First-principles data

According to optPBE-vdW, KRb2P (Fm-3m) has a volume of 35.4 Å³ per atom.